Computed values

## (2×1) Si(100) with one fluorine atom chemisorbed on each atom of the surface dimers, etch step (*Si)SiF3 + H2O(g) → *SiH + SiF3(OH)(g) (H2O breaking the last Si-Si back bond; once the site has reacted with 2 F2), 1.18 nm² cell
r2SCAN+rVV10 results
remark: the saddle covers only a later part of the step
Si-O distance at the transition state (a bond that the reaction forms): 1.70 Å
Si-H distance at the transition state (a bond that the reaction forms): 2.62 Å
O-H distance at the transition state (a bond that the reaction breaks): 1.01 Å
Si-Si distance at the transition state (a bond that the reaction breaks): 4.11 Å
lower bound on the transition state's imaginary frequency: 502 cm-1

## amorphous InGaZnO4 with a low mass density of 5.53 g cm⁻³, O atom (bonded to 2 In and 1 Ga; 3.95 Å from the defect) at an O vacancy (charge +2; the missing O was bonded to 3 In and 1 Zn; nearest metals In at 2.2 Å, In at 2.4 Å, In at 2.8 Å, In at 3.3 Å and Zn at 3.5 Å)
r²SCAN results
remark: such values missed their lab check; a learned potential made the glass; includes a lasting rearrangement of the glass
quadrupole coupling C_Q of ¹⁷O: 5.19 MHz
field-gradient asymmetry η: 0.10